DFT results

Formula & Space group & System & Method & κL,a [W/m·K] & LTC along the b-axis [W/m·K] & LTC along the c-axis [W/m·K] \\
\hline
triclinic SrMgNi(PO4)2 & P-1 & at 300 K & r²SCAN+U & 3.2 & 2.3 & 2.4 \\